According to r²SCAN, Cr5C4N (Amm2) has a bulk modulus K of 369 GPa. At the r²SCAN level, Sc4N3 (C2/m) shows a bulk modulus K of 155 GPa.